First-principles data

At the r²SCAN level, H in an interstitial position adjacent to H in an interstitial position in sphalerite SeZn (charge 0) (remark: such values missed their lab check, which had only other elements) shows an initial-state E_B(defective) − E_B(pristine) for Zn 2p, averaged over 4 atoms 2.5 Å from the defect center of -0.01 eV, an initial-state E_B(defective) − E_B(pristine) for Se 3d, averaged over 6 atoms 2.9 Å from the defect center of -0.04 eV, an initial-state E_B(defective) − E_B(pristine) for Zn 2p, averaged over 6 atoms 4.7 Å from the defect center of -0.01 eV and an initial-state E_B(defective) − E_B(pristine) for Se 3d, averaged over 2 atoms 4.9 Å from the defect center of 0.02 eV.